Formula  Symmetry  Case  Method  Remark  Result  observed
orthorhombic Li2C2 (lithium carbide)  Immm, No. 71  -  r2SCAN  -  √⟨u²⟩ per Cartesian component for Li at 0 K 0.087 Å; √⟨u²⟩ per Cartesian component for C at 0 K 0.070 Å  -
tetragonal TaMoN  P4/nmm, No. 129  -  r2SCAN  Its bands change steeply within kT of the Fermi level, as in a semimetal, so the values depend strongly on where the functional puts the bands' edges  ρ_a(300 K) 8.8 μΩ cm; c-axis resistivity at 300 K 65 μΩ cm  -
hexagonal MnMoSe4  P-6m2, No. 187  at T = 300 K  r2SCAN+rVV10  -  frequency ω at which the normalized cumulative κ_L of 100 nm grains reaches 50% 79 cm-1; frequency ω at which the normalized cumulative κ_L of 100 nm grains reaches 90% 129 cm-1  -
Al4SnS7  Pc  -  r2SCAN  -  average volume per atom 23 Å3/atom  -
orthorhombic PdSnS  Pca21, No. 29  -  r2SCAN  -  optical dielectric constant 23.4; ionic contribution to the dielectric constant 8.97; refractive index (RI) 4.84; birefringence Δn 0.273; optical reflectivity at photon energies below E_g 0.432; electronic polarizability 12.4 Å³ per formula unit  -
triclinic BaAu2SnSeS3  P1, No. 1  -  r2SCAN and r2SCAN+rVV10  signs depend on the cell's orientation  linear electro-optic coefficient r53 -1.49 pm/V; linear electro-optic coefficient r62 -1.44 pm/V; linear electro-optic coefficient r31 -1.32 pm/V; linear electro-optic coefficient r21 -1.24 pm/V; linear electro-optic coefficient r52 -0.98 pm/V; linear electro-optic coefficient r33 0.97 pm/V  -
double perovskite cesium sodium yttrium chloride  -  free carriers (electrons)  r2SCAN+SOC  -  thermoelectric power at 600 K and a carrier density of 1e+18 cm⁻³ -757 μV/K; thermoelectric power at 600 K and a carrier density of 1e+19 cm⁻³ -559 μV/K; thermoelectric power at 600 K and a carrier density of 1e+20 cm⁻³ -362 μV/K; thermoelectric power at 600 K and a carrier density of 1e+21 cm⁻³ -174 μV/K  -
orthorhombic perovskite yttrium scandate  -  at T = 300 K  r2SCAN  -  κ_L 3.7 W/mK; κ_lat without phonon-isotope scattering 3.7 W/mK; κ_L at 100 nm grain size 2.7 W/mK; lattice thermal diffusivity 1.4 mm²/s; isochoric heat capacity Cv 2.66 MJ/(m³ K); anharmonic phonon linewidth as a percentage of phonon frequency (weighted by heat capacity) 3.4  YScO3 (cubic sesquioxide, Ia-3): thermal conductivity = 4.1 W/(m K) (single crystal, undoped)
trechmannite AgAsS2  -  -  r2SCAN  -  frequency of the strongest IR mode 303 cm-1; intensity of the strongest IR band 309 km/mol; ΣI_IR 736 km/mol; max. polar LO freq. 388 cm-1  -
monoclinic Sr5CaSe6  C2/m, No. 12  -  r2SCAN and r2SCAN+rVV10  -  max. polar LO freq. 220 cm-1  -
tetragonal RbInTe2  I4/mcm, No. 140  at T = 300 K  r2SCAN+rVV10  -  κ_L 1.5 W/mK; κ_lat without phonon-isotope scattering 1.5 W/mK; κ_L at 100 nm grain size 1.1 W/mK; lattice thermal diffusivity 1.3 mm²/s; isochoric heat capacity Cv 1.13 MJ/(m³ K); anharmonic phonon linewidth as a percentage of phonon frequency (weighted by heat capacity) 2.1  -
monoclinic Ga2AlVO6  C2/c, No. 15  -  r2SCAN+U  -  average second-order on-site IFC of Ga atoms 366 N/m; average second-order on-site IFC of Al atoms 288 N/m; average second-order on-site IFC of V atoms 347 N/m; average second-order on-site IFC of O atoms 270 N/m  -
trigonal ZnMnF6  P-31c, No. 163  at T = 300 K  r2SCAN+U  -  100 × F_cubic/F_harmonic at classical thermal displacements 17; four-phonon scattering as a percentage of all scattering of heat-carrying phonons 9; percentage of lattice thermal conductivity from wave-like tunnelling 8  -
monoclinic ordered Hg0.5Cd0.5O  C2/m, No. 12  at T = 600 K  r2SCAN  -  v_median of heat carriers along the axis of largest κ 2.3 km/s; median lifetime of phonons carrying heat along the best-conducting direction 13 ps  -
orthorhombic Sr2GeO4 (strontium orthogermanate)  Pna21, No. 33  at T = 300 K  r2SCAN  -  κ_L 1.4 W/mK; κ_lat without phonon-isotope scattering 1.4 W/mK; κ_L at 100 nm grain size 1.2 W/mK; lattice thermal diffusivity 0.63 mm²/s; isochoric heat capacity Cv 2.23 MJ/(m³ K); anharmonic phonon linewidth as a percentage of phonon frequency (weighted by heat capacity) 3.7  -
aeschynite-type YCrWO6  -  at T = 600 K  r2SCAN+U  -  κ_L 4.1 W/mK; κ_lat without phonon-isotope scattering 4.2 W/mK; κ_L at 100 nm grain size 3.2 W/mK; lattice thermal diffusivity 1.2 mm²/s; isochoric heat capacity Cv 3.31 MJ/(m³ K); anharmonic phonon linewidth as a percentage of phonon frequency (weighted by heat capacity) 2.8  -